First-principles data

We ran rev-vdW-DF2 on Ta(NH3)Br4 adsorbed on N-terminated ε-TaN(10-11) (remark: some starts fell apart, so it may be short-lived) and found that its shortest interfacial Ta–N bond, adsorbate Ta to surface N is 2.05 angstrom, its shortest bond between an Ta atom of the adsorbate and an Ta atom of the surface is 2.81 angstrom, its shortest interfacial Br–Ta bond, adsorbate Br to surface Ta is 2.61 angstrom, its longest Ta–Br bond in the adsorbed species is 2.93 angstrom, its length of the Ta–N bond in the adsorbed state is 2.27 angstrom and its longest N–H bond in the adsorbed species is 1.04 angstrom.